Computed values

Calculations on Ba3Sr2CaSi2Cl4 in C2 with PBEsol (remark: doubtful: it relaxed to a cell whose proportions differ from the given one's by over 8%) yield a formation energy per atom of -1.46 eV atom⁻¹.